DFT results

At the HSE level, an antimony dopant on a vanadium site (Sb_V) (site 1 of 2) in Zn2V3O8 [C2/m] (on 1 of 6 sublattice sites) shows a computed largest E_g near the Fermi energy of 1.922 eV, a computed HOMO-LUMO gap of 1.922 eV, a total spin magnetic moment of the cell of 2 μ_B and a max. atomic spin moment m_s of 1.605 μ_B.
According to r²SCAN, NaCuMnSe2 [Cm] has a max. atomic spin moment m_s of 4.267 μ_B.
According to rVV10, an ultrathin sheet of Y2CBr2 [R-3m] (layer count 2) has a conduction-band effective mass of 0.35 m_0.
According to MACE-MPA-0 (machine-learned potential), a platinum dopant on a copper site (Pt_Cu) in Ti2CuSn [P4/mmm] (on 1 of 8 sublattice sites) has a substitution energy E_sub of -1.50 eV.
According to r²SCAN, the (11-20) surface of Mo3MnGa2C2 [P3m1] (7.5 Å film) has a specific surface energy of 2.15 J/m².
At the r²SCAN level, Nb4PdPt3Ge4 [Pm] shows a theoretical density of 11.72 g/cc, an average nearest-neighbor distance ⟨d_NN⟩ of 2.533 Å, a cell length a of 6.530 Å, a lattice parameter b of 3.883 Å, a lattice parameter c of 7.564 Å and a conventional unit-cell parameter β of 90.32 °.
At the HSE level, the (110) face of MgRhSb [F-43m] (6.6 Å thick film) shows a mean density of states in a window of roughly ±0.2 eV centred on E_F of 0.398 states/eV per atom.
At the MACE-MPA-0 (machine-learned potential) level, a neutral Pd-on-Co antisite in CoPdNi5 [I4mm] (35-atom cell, from the pure elements) shows a formation energy of 0.19 eV.